Calculated properties

At the ωB97M-V/SMD//B3LYP-D4 level, the intermediate in the aqueous cleavage of the B-O bond of [B(OH)3-OSiH3]⁻ (a cluster model of borosilicate glass) by HF2⁻ (3 further explicit waters, etchant at 1 mol/L, dissociative path; at this point: with the bond broken and nothing in its place) (remark: continuum solvation is poor at so high a charge) shows an intrinsic atomic orbital charge on the central B of 0.95 e and an intrinsic atomic orbital charge on the leaving O of -0.95 e. According to ωB97M-V/SMD//B3LYP-D4, the second transition state in the aqueous cleavage of the B-O bond of [B(OH)3-OSiH3]⁻ (a cluster model of borosilicate glass) by HF2⁻ (3 further explicit waters, etchant at 1 mol/L, dissociative path; at this point: B-F forms) (remark: continuum solvation is poor at so high a charge) has an intrinsic atomic orbital charge on the central B of 0.91 e, an intrinsic atomic orbital charge on the leaving O of -0.94 e and a B-F Wiberg bond order (forming bond) of 0.28. According to ωB97M-V/SMD//B3LYP-D4, the intermediate in the aqueous cleavage of the B-O bond of [B(OH)3-OSiH3]⁻ (a cluster model of borosilicate glass) by water (helped by H3PO4) (3 further explicit waters, etchant at 1 mol/L, dissociative path; at this point: with the bond broken and nothing in its place) has an intrinsic atomic orbital charge on the central B of 0.96 e and an intrinsic atomic orbital charge on the leaving O of -0.92 e. At the ωB97M-V/SMD//B3LYP-D4 level, the second transition state in the aqueous cleavage of the B-F bond of [B(OH)3-F]⁻ by acid hydrolysis with H3O⁺ (3 further explicit waters, etchant at 1 mol/L, dissociative path; at this point: B-O forms and H transfer) shows an intrinsic atomic orbital charge on the central B of 0.94 e, an intrinsic atomic orbital charge on the leaving F of -0.61 e and a B-O Wiberg bond order (forming bond) of 0.30.